Calculated properties

Q: What does MACE-MPA-0 (machine-learned potential) give for Al substituting for Mg in Mg2Si (Fm-3m) (1 in 32)?
A: The energy of substitution is 0.41 eV.

Q: What does DFT-LDA give for Te$_\text{As}$ in chalcopyrite magnesium silicon arsenide (sublattice concentration 1/16) (remark: doubtful: it includes the strain energy of another functional's geometry)?
A: The energy of substitution is 1.10 eV.

Task: estimate the revPBE result for Sr substituting for Ca (4-fold site) in Ca2Sn (Pnma) (1 in 16).
Answer: energy of substitution 0.13 eV

Q: What does DFT (PBE) give for S substituting for As (next to 1 B) in AlBAs2 (R3m) (1 in 14) (remark: doubtful: it includes the strain energy of another functional's geometry)?
A: The energy of substitution is -0.51 eV.